{"formula": "first transition state in the aqueous cleavage of the Si-C bond of Si(OH)3-CH2SiH3 (a cluster model of SiC or SiCO) by NH2O⁻", "case": "3 further explicit waters, etchant at 1 mol/L, associative path; at this point: Si-O forms", "xc": "ωB97M-V/SMD//B3LYP-D4", "Wiberg bond index of the Si–C bond to the leaving group": 0.74, "central Si atomic charge (IAO) [e]": 1.78, "IAO partial charge of the leaving carbon atom [e]": -1.11, "Wiberg index for the partially formed Si-O bond": 0.22}
{"formula": "zinc-blende SiGe", "case": "complex formed by a Si vacancy defect and an interstitial H atom, an ordered alloy, charge -2, spin 1/2, about Cs symmetry, nucleus: H with 1 Ge at 1.54 Å, part of the defect, 2.69 Å from the atom with the most spin", "xc": "r2SCAN on HSE06 geometries", "¹H isotropic hyperfine coupling constant [MHz]": 0.03, "¹H dipolar hyperfine coupling T (A∥ = a_iso + 2T) [MHz]": -1.68, "integrated spin magnetization in the atom's Voronoi volume [electrons]": 0.029}
{"formula": "RP Ca4Ti3O10", "case": "stress-free, space group P21/c, the ideal Ruddlesden-Popper cell's axes a ≤ b", "xc": "LDA", "remark": "the same calculation in r2SCAN+rVV10 missed its lab check; the Ruddlesden-Popper cell can't hold tilts that may lower it", "soft-mode frequency along the a axis [cm-1]": 122, "soft TO mode frequency for E ∥ b [cm-1]": 122, "frequency of the soft mode polarized along c [cm-1]": 235, "a-axis soft-mode contribution normalized to the a-axis ionic dielectric constant": 0.25, "fractional soft-mode contribution to ε_ion along b": 0.25, "Δε_soft/ε_ion along c": 0.24}
{"formula": "CH2OH on Mo(321)", "xc": "RPBE//rev-vdW-DF2", "remark": "the same calculation in rev-vdW-DF2 missed its lab check", "reaction energy to form it from the gases CH4, H2O and H2 [eV]": 0.98}
{"formula": "otherwise bare InP(001)-(2×4) with surface heterodimers", "case": "reaction Cl* + H* → HCl(g) (recombinative desorption) at the two atoms of one dimer (In-Cl and P-H), 2.77 nm² cell", "xc": "RPBE//r2SCAN+rVV10", "remark": "r2SCAN+rVV10 missed its lab check on barriers; no saddle was found", "E_act [eV]": 1.20}
{"formula": "solid CuCl2", "sg": "C2/m", "case": "etch reaction CuCl2(s) + 2 pyridine(g) → CuCl2(py)2(g) (py = pyridine)", "xc": "rev-vdW-DF2//r2SCAN+rVV10", "remark": "only r2SCAN+rVV10 has a lab check's verdict", "overall reaction energy per atom removed [eV]": -0.42}
{"formula": "gas-phase reaction Ag(dmap) + H2O → Ag(OH) + Hdmap", "case": "dmap: 1-dimethylamino-2-propoxo", "xc": "CCSD(T)//PBE0-D3(BJ)", "remark": "not checked against measurements; the saddle lies below the separated products; the reactants first form a complex; the barrier from the reactants' complex may be much higher", "one-step activation enthalpy at 298 K relative to the separated reactants [kJ mol⁻¹]": -61.9}
{"formula": "non-crystalline In–Ga–Zn oxide with [In]:[Ga]:[Zn] = 5:1:3", "case": "Ga atom (bonded to 4 O; 2.61 Å from the defect) at an O vacancy holding two H (charge 0; as two H on metals; the missing O was bonded to 3 In and 1 Ga; nearest metals Ga at 1.9 Å, In at 2.3 Å, In at 2.3 Å, In at 2.4 Å and In at 3.5 Å)", "xc": "r²SCAN", "remark": "not checked against measurements; a learned potential made the glass; with the core hole its sign may differ", "initial-state Ga 1s core-level shift (CLS) from the mean Ga binding energy in the defect-free film [eV]": -0.23, "initial-state contribution to the Ga 1s binding energy shift, referenced to the same atom with no defect present [eV]": 0.05}
{"formula": "monoclinic hafnium(IV) oxide", "sg": "P2_1/c", "case": "Ni on the Hf site, charge +1, spin 1/2, about C1 symmetry, nucleus: O with 1 Ni at 1.95 Å and 2 Hf at 2.37 to 2.40 Å, with the most spin", "xc": "HSE", "remark": "a lower, rearranged state exists; the ground state is unsure", "oxygen-17 hyperfine interaction tensor eigenvalue closest to zero [MHz]": 64.6, "¹⁷O A-tensor eigenvalue of intermediate magnitude [MHz]": 81.5, "¹⁷O HFC principal value A_ii (greatest in magnitude) [MHz]": -320, "A_iso^core(¹⁷O) [MHz]": 118}
{"formula": "tetragonal (P42/nmc) HfO2 with Y on 12.5% of the cation sites and compensating vacancies on 3.12% of the O sites, with the dopants filling adjacent cation planes in turn, normal to the polar phase's a axis", "case": "stress-free, Hf28Y4O62 cell", "xc": "LDA", "remark": "the same calculation in r2SCAN+rVV10 missed its lab check; the tetragonal cell is distorted, and is tetragonal only on average", "relative energy with respect to the ferroelectric Pca2_1 phase [meV per formula unit]": -29.0}
{"formula": "initially clean Si(100)-p(2×2) with buckled dimers after adsorption of 6.8 Br atoms per nm²", "case": "1.18 nm² cell", "xc": "r2SCAN+rVV10", "remark": "from a provisional projection", "ICOHP(Br-Si), mean for added Br bonded to 1 Si [eV]": -6.51, "mean Br-Si bond order (ICOBI) for added Br bonded to 1 Si": 0.95}
{"formula": "clean Si0.25Ge0.75(001)-2×1", "case": "band of the symmetric Si-H stretch of SiH3 bonded to Si (one mode per cell) at the reacting site after the step SiH4(g) → SiH3* + H* (at the two atoms of one dimer (bare Si and bare Si)), 2.5 nm² cell", "xc": "GGA-PBEsol", "remark": "not checked against measurements; the product may have lower forms", "I_IR per cell (E ⊥ surface) [km/mol]": 15}
{"formula": "gaseous ZnMeF", "case": "name: fluoro(methyl)zinc", "xc": "r2SCAN-D4//ωB97X-D3(BJ)", "remark": "not checked against measurements", "adiabatic ionization energy [eV]": 10.58}
{"formula": "gaseous AlCl3(SMe2)", "xc": "PBE0-D3(BJ)", "d_min(Al-Cl), central atom to ligand [Å]": 2.107, "max. Al-Cl bond length (central atom to ligand) [Å]": 2.119, "Al-L bond length (L bound through S) [Å]": 2.384, "IAO atomic charge at the Al center [e]": 0.87, "Q_Bader of the central Al [e]": 2.41}
{"formula": "non-crystalline InGaZnO4 formed by cooling at 3 kelvin per picosecond", "case": "O atom (bonded to 3 In and 1 Ga; 3.88 Å from the defect) at interstitial H (charge +1; as a hydroxyl; nearest metals Ga at 2.5 Å, Ga at 2.6 Å, In at 2.6 Å, In at 2.7 Å and In at 2.7 Å)", "xc": "LAK on r2SCAN geometries", "remark": "such values missed their lab check; a learned potential made the glass", "¹⁷O quadrupolar coupling constant C_Q [MHz]": 4.13}
{"formula": "elementary step OC(O)C(O)O* + * → OC(O)CO* + O* on Cu(111)", "xc": "harmonic transition-state theory on r2SCAN+rVV10//rev-vdW-DF2", "remark": "the same calculation in rev-vdW-DF2 missed its lab check on barriers", "log10 of the rate constant of the forward reaction in s⁻¹ at 200 °C": -0.4, "log10 of the rate constant of the forward reaction in s⁻¹ at 300 °C": 1.9, "log10 of the rate constant of the forward reaction in s⁻¹ at 400 °C": 3.5, "base-10 logarithm of the per-site reverse rate constant in s⁻¹ at 300 °C and unit coverages": 9.3}
{"formula": "amorphous Si2N2O with 1.7 NH2, 3.4 OH and 3.4 NH per nm²", "case": "reaction N-H* + GeCl4 → N-GeCl3* + HCl, 1.18 nm² cell, gas at 10 Pa", "xc": "transition-state theory on rev-vdW-DF2//r2SCAN+rVV10", "remark": "this method missed its lab check on sticking probabilities; includes a surface proton's move; its edge-sharing tetrahedra may be unusually reactive; one patch of a glass that a learned potential made; the slab has a lower form", "k_B T² d ln k/dT for the reaction from the adsorbed state at 250 °C [eV]": 0.64, "base-10 logarithm of the unimolecular rate constant from the adsorbed state in s⁻¹ at 250 °C": 6.5}
{"formula": "the aqueous cleavage of the Si-O bond of Si(OSi(OH)3)F2-OSi(OH)3 (a cluster model of SiO2) by F⁻", "case": "3 further explicit waters, etchant at 1 mol/L, associative path", "xc": "ωB97M-V/SMD//B3LYP-D4", "remark": "this method missed its lab check; the change with temperature is unreliable", "activation free energy at 80 °C (largest rise from the reactants or any earlier minimum) [kJ mol⁻¹]": 49.4, "log10 of the Eyring rate constant per bond (s⁻¹) at 80 °C and 1 M etchant": 5.6}
{"formula": "AlH3(NMe3) adsorbed on bare C54-TiSi2(001)", "case": "coverage 0.64 per nm², intact", "xc": "rev-vdW-DF2", "remark": "not checked against measurements; the thin slab distorts; the surface is metastable, as it has a lower form", "adsorption energy, defined as E(adsorbate/surface) − E(surface) − E(free adsorbate) [eV]": -2.14}
{"formula": "O-O bond scission in adsorbed O2 to give 2 O* on Rh(211) precovered by 16.9 O nm⁻²", "case": "1.07 nm² cell", "xc": "r2SCAN+rVV10//rev-vdW-DF2", "remark": "not checked against measurements; the surface itself rearranges; the energy of spin polarization is rev-vdW-DF2's; the layer rearranges into a higher form than its reference, and a lower one may exist; an adsorbed state may be short-lived; the layer has a lower arrangement that the search missed; may include a further rebuilding of the surface; the layer is metastable; the products may have a lower form, or attract; the slab's lower magnetic state isn't used", "energy change of the surface reaction, each species adsorbed on its own [eV]": -0.09}
{"formula": "interstitial O in a stack of amorphous HfO2 between W(110) electrodes", "case": "3.4 Å inside the electrode from interface 1, 8.8×10¹³ per cm²", "xc": "GGA-PBEsol", "remark": "one site in one model", "Bader charge of the O atom [e]": -1.30}
{"formula": "gaseous TaHF2", "case": "name: difluorohydridotantalum", "xc": "ωB97M-V//ωB97X-D3(BJ)", "remark": "not checked against measurements; a ground state's spin is unsure", "vertical ionisation energy (VIE) [eV]": 8.44, "adiabatic ionization energy [eV]": 8.12, "VEA [eV]": 0.81, "EA_adiab [eV]": 0.84}
{"formula": "Mo in place of one Si atom 1.9 Å below the Si-terminated NbSi2(10-12) surface", "xc": "r2SCAN+rVV10 on rescaled rev-vdW-DF2 geometries", "remark": "the same calculation in rev-vdW-DF2 missed its lab check on pure metals", "energy to replace one silicon atom with molybdenum using the elemental solids as reservoirs [eV]": 1.80, "segregation energy E_seg with respect to the same type of site at a depth of 4.1 Å (negative if this site is favoured) [eV]": -0.52}
{"formula": "ZrO2 in the tetragonal P42/nmc structure with Zn replacing 3.12% of the cations, charge-balanced by vacancies on 1.56% of the O sites", "case": "clamped to the polar phase's (111) plane at 0% biaxial strain, in its own lowest orientation, one quasi-random Zr31ZnO63 cell", "xc": "r2SCAN+rVV10", "ρ [g/cc]": 6.022, "effective frequency of the polar lattice vibrations [cm-1]": 211}